First-principles data

CaInO₂Cl (C2/m)
functional: LDA
remark: doubtful
m_h* (harmonic average over directions): 3.683 mₑ

CsCdTlCl₆ (P312)
functional: HSE06
remark: doubtful
m_h* (harmonic average over directions): 3.764 mₑ

ordered Ba₀.₅Sr₁.₅MgSi₂O₇ (Cm)
functional: LMBJ
remark: doubtful
m_h* (harmonic average over directions): 4.563 mₑ

ordered Zr₀.₅Ti₀.₅NiGe (R3m)
functional: N12
m_h* (harmonic average over directions): 0.824 mₑ

ordered Mg₀.₅Cd₀.₅S₀.₇₅Se₀.₂₅ (Cm)
functional: r²SCAN+D3(BJ)-ATM
remark: doubtful
m_h* (harmonic average over directions): 0.618 mₑ

MgAsP (Pna2₁)
functional: r²SCAN
m_h* (harmonic average over directions): 0.918 mₑ
Voigt–Reuss–Hill shear modulus: 22.10 GPa
VRH Young's modulus: 58.24 GPa
MgP₂–MgAs₂ mixing energy (Pna21 endmembers as reference): 22.89 meV per atom
VRH Poisson's ratio: 0.318
polycrystalline P-wave velocity: 5.357 km/s

HfPt₂S₃Se₃ (Cm), isolated sheet, 1 layer
functional: r²SCAN+D3(BJ)
m_h* (harmonic average over directions): 0.242 mₑ

Cs₂CaCd₂S₄ (C2/m)
functional: MS1
m_h* (harmonic average over directions): 0.995 mₑ

SnGe2SiSe8 (P2)
functional: LAK
remark: doubtful
m_h* (harmonic average over directions): 0.586 mₑ

MgI2 (R-3m), sheet, 1 layer
functional: r²SCAN+rVV10
m_h* (harmonic average over directions): 0.612 mₑ

InGa3Te2S2 (Pm)
functional: rev-vdW-DF2
remark: doubtful: the gap is so narrow that the bands may be inverted
m_h* (harmonic average over directions): 0.426 mₑ

ordered Mg₀.₇₅Hg₀.₂₅Te₀.₂₅Se₀.₇₅ (R3m)
functional: mBEEF
remark: doubtful
m_h* (harmonic average over directions): 0.409 mₑ